Simulation summary

With r²SCAN+rVV10, we obtain for a free-standing (011) film of 8 cation layers cut from non-polar orthorhombic (Pbcn) Hf0.5Zr0.5O2 (indexed on a 4.9 × 5.7 × 5.2 Å cell, Hf and Zr in alternate planes, bare) (remark: not checked against measurements) a surface energy γ (mean of both faces) of 1.94 J m-2, an energy measured from that of the bulk P21/c monoclinic structure of 711.1 meV per cation, an energy of the parent bulk crystal relative to the bulk monoclinic (P21/c) phase of 131.9 meV per cation and an absolute vacuum-level difference between the two surfaces of 0.28 eV.
With r²SCAN on r²SCAN+rVV10 geometries, we obtain for a vacuum-separated HfO2 (100) slab containing 8 cation planes and constructed from the tetragonal structure (space group P42/nmc) (orientation given for a 3.6 × 3.6 × 5.2 Å bulk cell, excess oxygen bound as peroxide, 1 O per 37 Å² cell on each surface) (remark: not checked against measurements; it may have no barrier to the lower form; only metastable) a surface energy γ (mean of both faces, relative to the crystal and free O2 at 0 K) of 1.74 J m-2, an E_form from bulk monoclinic P21/c and free molecular O2 at 0 K of 647.4 meV per cation and an absolute vacuum-level difference between the two surfaces of 0.00 eV.
Calculations on a free-standing (101) film of 6 cation layers cut from rutile (P42/mnm) TiO2 (2×1 cell, with 5 H2O taken up on each face per 50 Å² cell) with r²SCAN on r²SCAN+rVV10 geometries (remark: the same calculation in r2SCAN+rVV10 missed its lab check) yield a surface energy γ (mean of both faces, relative to the crystal and free H2O at 0 K) of -0.53 J m-2 and a [E(slab + n H2O) − E(bare slab) − n E(H2O)]/n of -1.104 eV.
With LDA on r²SCAN+rVV10 geometries, we obtain for a vacuum-separated ZrO2 (101) slab containing 5 cation planes and constructed from the tetragonal structure (space group P42/nmc) (indexing cell 3.6 Å × 3.6 Å × 5.2 Å, H2O uptake of 2 per 45 Å² per side) (remark: the same calculation in r2SCAN+rVV10 missed its lab check) a surface energy γ (mean of both faces, relative to the crystal and free H2O at 0 K) of 0.32 J m-2 and a [E(slab + n H2O) − E(bare slab) − n E(H2O)]/n of -1.554 eV.
Calculations on the (112) surface of tetragonal copper dialuminide (CuAl2) (space group I4/mcm) (outer planes as cut: Al/Al/Al2Cu2/Al at depths of 0.0/0.8/1.4/2.1 Å, axes: 6.0 × 6.0 × 4.9 Å) with optB88-vdW//rev-vdW-DF2 (remark: not checked against measurements) yield a surface energy γ (at mid-range chemical potentials) of 1.05 J m-2.
Calculations on a (11-20) slab in vacuum with 8 cation layers cleaved from bulk wurtzite ZnO (space group P6_3mc) (unpassivated) with r²SCAN on r²SCAN+rVV10 geometries (remark: not checked against measurements) yield a surface energy γ (mean of both faces) of 1.17 J m-2, an energy referenced to the bulk hexagonal wurtzite (P63mc) crystal of 264.9 meV per cation and an absolute vacuum-level difference between the two surfaces of 0.01 eV.
Calculations on the (111) surface of IrSi (space group Pnma) (outer planes as cut: Ir/Ir/Si/Ir at depths of 0.0/0.2/1.1/1.3 Å, axes: 5.6 × 3.3 × 6.3 Å) with RPBE//rev-vdW-DF2 (remark: not checked against measurements) yield a surface energy γ (at mid-range chemical potentials) of 1.91 J m-2.
Calculations on a free-standing (101) film of 6 cation layers cut from rutile (P42/mnm) GeO2 (2×1 cell, with 5 H2O taken up on each face per 46 Å² cell) with one-shot HSE06 on r²SCAN+rVV10 orbitals and geometries (remark: the same calculation in r2SCAN+rVV10 missed its lab check) yield a surface energy γ (mean of both faces, relative to the crystal and free H2O at 0 K) of -0.43 J m-2 and a [E(slab + n H2O) − E(bare slab) − n E(H2O)]/n of -1.175 eV.